Simulation summary

PET-MAD-S 1.6 (machine-learned potential) run on Sn4Cd4SeSTe6 (P-1) finished: V/N = 28.6 Å³ per atom
PBEsol run on MgPZr3 (Pm-3m) finished: lowest Γ-point phonon frequency excluding acoustic modes (imaginary reported as negative) = 57.50 cm^-1